According to HSE06 with spin-orbit coupling where it matters, averaged at 300 K, over all directions, hexagonal Be₂SeS in P6₃mc, #186 (carriers: holes) has an average effective mass of holes with the HSE06 hybrid functional of 0.50 m₀.
According to HSE06 with spin-orbit coupling where it matters, averaged at 300 K, over all directions, monoclinic Zn₄GaAlAs₂Se₄ in P2, #3 (carriers: holes) has an average effective mass of holes with the HSE06 hybrid functional of 0.64 m₀.
At the HSE06 with spin-orbit coupling where it matters, averaged at 300 K, over all directions level, tetragonal InAlP₂ in P-4m2, #115 shows an average effective mass of holes with the HSE06 hybrid functional of 0.51 m₀.
At the HSE06 with spin-orbit coupling where it matters, averaged at 300 K, over all directions level, tetragonal Mg₂₃ZnSb₄As₄N₈ in P4/mmm, #123 shows an average effective mass of holes with the HSE06 hybrid functional of 0.43 m₀.